- a-Ga-Zn-O (cation ratio Ga:Zn = 1:5), Zn atom (bonded to 4 O; to 5 O without the defect; 2.02 Å from the defect) at an O vacancy (charge +2; the missing O was bonded to 4 Zn; nearest metals Zn at 1.9 Å, Zn at 2.0 Å, Zn at 2.3 Å, Zn at 2.4 Å and Ga at 2.9 Å): LAK on r2SCAN geometries (remark: such values missed their lab check; a learned potential made the glass) QCC C_Q for Zn-67 -22.5 MHz